r²SCAN gives K3NaOs2O9 [P63/mmc] a sizes of spin moments (with spin-orbit coupling, Os) of 0.33 μB.